formula	space group	case	theory	surface energy per unit area [J m⁻²]
tetragonal Fe$_{6}$RhGe	P4/mmm, no. 123	(100) facet	r2SCAN	2.04
tetragonal Fe$_{5}$Sn$_{2}$B	I4/mcm, no. 140	(211) facet	r2SCAN	0.90